Simulation summary

amorphous In-Ga-Zn oxide (In:Ga:Zn = 3:2:1), O atom (bonded to 2 In, 1 Ga and 1 Zn; 3.56 Å from the defect) at interstitial H (charge +1; as a hydroxyl; nearest metals In at 2.5 Å, In at 2.5 Å, In at 2.6 Å, In at 3.1 Å and Ga at 3.3 Å) | HSE06 on r2SCAN geometries (remark: such values missed their lab check; a learned potential made the glass; the sign means little, as η is near 1) | quadrupole coupling C_Q of ¹⁷O: 2.14 MHz